First-principles data

Q: What does r2SCAN on HSE06 geometries give for Hf on Zr's site next to La on Zr's site in monoclinic ZrO2 (space group P21/c) (charge 0, spin 1/2, about C1 symmetry, nucleus: O with 1 O at 2.11 Å, 3 Zr at 2.21 to 2.25 Å and 1 Hf at 2.50 Å, 2.11 Å from the atom with the most spin) (remark: a lower, rearranged state exists)?
A: The electric quadrupole interaction constant eQV_zz/h of O-17 is -6.87 MHz and the spin density integrated over the atom's Voronoi cell is 0.445 electrons.

Task: estimate the HSE06 on r2SCAN geometries result for interstitial Na at the 30° Shockley partial in Si (space group Fd-3m) (Burgers vector 1/6⟨112⟩, line along ⟨110⟩, glide plane (111), core structure: glide set, with its core atoms paired along the line, one defect per 15.4 Å of line) (remark: the same calculation in r2SCAN missed its lab check).
Answer: binding energy to the dislocation in charge state +1 (positive = attractive) 1.74 eV

Task: estimate the HSE06 on r2SCAN geometries result for a Zn atom (bonded to 4 O; 3.04 Å from the defect) at two interstitial H from a split H2 (charge 0; as one H on metal and a hydroxyl; the metals nearest to either H are Zn at 1.6 Å, Zn at 1.7 Å, Zn at 2.5 Å, Zn at 2.5 Å and In at 2.7 Å) in amorphous In-Zn oxide (In:Zn = 1:3) (remark: such values missed their lab check; a learned potential made the glass; includes a lasting rearrangement of the glass).
Answer: ⁶⁷Zn C_Q 11.6 MHz

Task: estimate the r2SCAN+rVV10 result for CoCp2 adsorbed on bare Ni(111) (undissociated, 1.20 molecules/nm²) (remark: partly dissociated, with a bond stretched by over 18%).
Answer: length of the shortest adsorbate-to-surface Co-Ni bond 2.29 Å, length of the shortest adsorbate-to-surface C-Ni bond 1.97 Å, largest Δd(Co-C) on adsorption 2.633 Å, largest-magnitude change in C-C bond length on adsorption (signed) 0.051 Å and largest Δd(C-H) on adsorption 0.027 Å

Q: What does r2SCAN meta-GGA give for substitutional Ag on the Ti site at the maximum of the generalized stacking fault energy (GSFE) curve for 1/3[-12-10] slip on the (10-10) plane in hexagonal Ti (space group P6_3/mmc) (remark: this method probably overstates the magnetism)?
A: The magnetic moment of the silver atom on the lattice site closest to the fault is 0.03 μB and the m_Ag away from the fault (bulk-like site) is 0.00 μB.

Q: What does HSE06 on r2SCAN geometries give for a Ga atom (bonded to 4 O; 3.17 Å from the defect) at an O vacancy with two H 2.2 and 4.7 Å away (charge +2; as one H on metal and a hydroxyl; the missing O was bonded to 2 In, 1 Ga and 1 Zn; the metals nearest to the vacant site are Zn at 2.0 Å, Ga at 2.1 Å, In at 2.5 Å, In at 2.9 Å and Ga at 3.2 Å) in amorphous oxide with a metal composition of In:Ga:Zn = 1:2:1 (remark: such values missed their lab check; a learned potential made the glass)?
A: The NQCC C_Q for Ga-71 is -22.2 MHz.

Q: What does rev-vdW-DF2 give for HiPr-amd adsorbed on Al-terminated NiAl(100) (HiPr-amd: N,N'-diisopropylacetamidine) (remark: this method missed its lab check on binding energies)?
A: The Gibbs free energy change on adsorption (harmonic) at 200 °C and 10 Pa is -1.11 eV, the Gibbs free energy change on adsorption (harmonic) at 300 °C and 10 Pa is -0.77 eV and the Gibbs free energy change on adsorption (harmonic) at 400 °C and 10 Pa is -0.43 eV.

Task: estimate the r2SCAN+rVV10 result for HCl-treated amorphous InGaZnO4 (bare before treatment, 3.4 HCl/nm² adsorbed) (simulation cell with a 1.16 nm² cross-section parallel to the surface) (remark: a rebuilt layer, which a real surface needn't reach; from a provisional projection; one patch of a glass that a learned potential made).
Answer: mean Cl-Ga ICOHP for added Cl bonded to 1 Ga -7.19 eV and average Cl–Ga ICOBI of added Cl atoms coordinated to 1 Ga 0.90

Q: What does HSE06 hybrid DFT give for near-interfacial V_O defect containing 2 added F atoms, a-HfO2 on a-In2O3 (z = 6.5 Å into amorphous In2O3, with z = 0 at interface 1) (remark: one site in one model; a lower structure may be missing; its depth differs with its charge; not checked against measurements)?
A: The interstitial-F binding energy (positive if bound) relative to 2 separate F_i 5.8 Å into amorphous In2O3, Fermi energy at the a-In2O3 VBM is 3.11 eV and the binding energy (positive if bound) relative to 2 separate atoms of interstitial F 5.8 Å into the amorphous In2O3, Fermi level at mid-gap of amorphous In2O3 is 2.10 eV.

Q: What does PW6B95-D3(BJ)//ωB97X-D3(BJ) give for the gas-phase reaction Hf(MeCp)2(CH3)2 + Si(O)(OSiH3)2 → Hf(OSi(OSiH3)2(cyclo[C(CH3)CHCHCHCH]))(MeCp)(CH3)2 (second reactant: a molecular model of a silanone, which is an Si=O; surface modeled: silica) (remark: not checked against measurements; a lower saddle may exist)?
A: The enthalpy of the singlet transition state relative to the separated reactants at 298 K is -2.1 kJ/mol.

Task: estimate the r2SCAN meta-GGA result for a freestanding 1.08 nm thick membrane with (0001) surface orientation, made of hexagonal Os (space group P6_3/mmc) (thickness: 5 atomic layers, adsorbate: O (ordered, top side only), coverage: 7.7 atoms/nm²).
Answer: N(EF) per atom of the conductor 0.720 states/(eV atom)

Task: estimate the RPBE at r2SCAN's lattice result for F incorporated on the As sublattice in cubic AsGa (C2v-symmetric defect, net charge 0).
Answer: mean F–Ga distance over 2 neighbors of the defect F atom in a 64-site cell with one k-point 2.080 Å

Task: estimate the RPBE on rescaled rev-vdW-DF2 geometries result for In_Si in NiSi(010) (Ni/Si-terminated, site depth 3.3 Å) (b < a < c setting) (remark: the same calculation in rev-vdW-DF2 missed its lab check on pure metals).
Answer: ΔE_sub (In from InH3(g) − 3/2 H2(g), Si to Si(s)) -0.39 eV and segregation energy E_seg with respect to the same type of site at a depth of 5.0 Å (negative if this site is favoured) -0.15 eV

Task: estimate the DFT (PBEsol) result for diffusion of Zr along the Cu(111)–α-Al2O3(0001) coincidence boundary, Al2O3 being Al-terminated (near-coincidence 13:4 cell, rotated through 13.9°, Al2O3 layer under -4.2% and -4.2% in-plane strain) (remark: the same calculation in r2SCAN missed its lab check; an idealized interface; metastable, as the host can rebuild around the defect; the cell's two interfaces act on each other across the thin layer).
Answer: activation energy for migration of the Zr interstitial or interstitialcy along [-101] 1.53 eV and activation energy for migration of the Zr interstitial or interstitialcy along [1-21] 1.53 eV

Task: estimate the DFT (PBEsol) result for a Mg monomer on Zr(0001).
Answer: minimum adatom–Zr distance in the ground-state adsorption geometry 3.04 Å, height above the topmost atom of the clean surface at the most stable adsorption site 2.35 Å and magnitude of the adatom's Hirshfeld magnetic moment (spin only) at the lowest-energy site 0.00 μB

Q: What does r2SCAN meta-GGA give for S incorporated on the C sublattice neighboring vanadium incorporated on the Si sublattice in 4H-CSi (space group P6_3mc) (4H stacking, q = +3, on lattice sites C (4 × Si, d = 1.89 Å) and Si (4 × C, d = 1.88–1.89 Å))?
A: The average net Bader charge of 3 carbon atoms at a distance of 2.2 Å from the defect centre is -2.27 e, the average net Bader charge of 3 silicon atoms at a distance of 2.9 Å from the defect centre is 2.71 e, the average Bader charge of 4 C atoms 3.4 Å from the defect center (lower-valued of 2 types at that distance) is -2.72 e, the C QTAIM charge (single atom, 3.4 Å from the defect centre, higher-valued of 2 site types there) is -2.59 e and the average net Bader charge of 3 silicon atoms at a distance of 3.5 Å from the defect centre is 2.70 e.